Computed values

[phonons at Γ and the response to a field (r2SCAN)] In2SiTe [I-42d, No. 122], temperature: 600, bands: hse06, carriers: holes, doping: 19: static dielectric constant εs (AMSET input) = 15.3, effective phonon energy for polar optical scattering = 19 meV
[phonons at Γ and the response to a field (r2SCAN+rVV10)] AuIn5Te8 [P-42m, No. 111], temperature: 600, bands: hse06, carriers: holes, doping: 19: static dielectric constant εs (AMSET input) = 13.9, effective phonon energy for polar optical scattering = 15 meV
[phonons at Γ and the response to a field (r2SCAN)] K2PbUO6 [Fm-3m, No. 225], temperature: 900, bands: hse06, carriers: electrons, doping: 19: static dielectric constant εs (AMSET input) = 16.3, effective phonon energy for polar optical scattering = 57 meV
[phonons at Γ and the response to a field (r2SCAN)] scheelite-type RbTcO4, temperature: 900, bands: hse06, carriers: electrons, doping: 19: static dielectric constant εs (AMSET input) = 5.1, effective phonon energy for polar optical scattering = 21 meV